compound	symmetry	case	theory	remark	density of states N(E) averaged over approximately EF ± 0.4 eV [states/eV per atom]
UFe₂P₂	P4/nmm, no. 129	-	AM05	doubtful: the average over energy may be far from the value at the Fermi level itself, and can even change the other way	1.424
Hf₆ZrNbN₈	P3m1, no. 156	C_N defect (site 7 of 8), dopant: C, 4.17%	r2SCAN	-	0.249